Simulation summary

At the r²SCAN level, Zn₈Ti₇TcN₁₆ in P1, triclinic shows a formation energy from the elements of -0.90 eV/atom.
According to the study of a defect (r2SCAN+rVV10, along one configuration coordinate), Cr on Si's site in SiSe2 in P21/c has a full width at half-maximum (FWHM) of the defect-related PL band at 300 K of 0.35 eV and a defect electron-phonon coupling strength (Huang-Rhys S) of 13.4.
At the r²SCAN level, Y₁₂Co₅Ga in Immm, orthorhombic shows an atomic volume of 24.5 Å³/atom.
According to r²SCAN, the (010) surface of MgCrO4 in C2/m (no spin) has a surface energy of 0.50 J/m^2.
At the r²SCAN level, a dilute Sb solute in Co3NiSi8 in Pm-3m shows an E_sol(Sb) of 1.52 eV, a dissolution energy of antimony at saturation of 1.52 eV and a Sb impurity relaxation volume Ω_rel of 10.2 Å^3.
At the an optimally tuned hybrid (PBE-based) level, MgAl₂GeN₄ in Pmn2₁, orthorhombic shows a tuned percentage of short-range HF exchange of 27.0 % and a spread Ω of the Wannier function used in the optimal tuning of 1.54 Å².
According to HSE06, as a correction to r2SCAN+rVV10, a (110) slab of SrGeSe₂ in Pmc2₁, orthorhombic (remark: about 0.4 eV more on a face of like energy) has an IP (HSE06, most stable facet) of 4.45 eV and an EA (HSE06) of 3.34 eV.
At the r2SCAN+rVV10 level, a (001) slab of HgSnBi₂ in Pmmn, orthorhombic shows an electron work function of 4.32 eV.
According to r2SCAN+rVV10, Hf₅O₂ in C2/c, monoclinic has a formation energy from the elements of -1.69 eV/atom.
According to r2SCAN+U, Mg₂FeAlTi₂(PO₄)₆ in R3, rhombohedral has a shear modulus of elasticity of 70 GPa and a Young's modulus E of 180 GPa.
According to HSE06, Hg₂CdTe₃ in Cmc2₁, orthorhombic has a computed energy band gap of 0.52 eV.
According to r²SCAN, the (010) surface of NbMoO4 in Cmmm has an electron work function of 4.48 eV.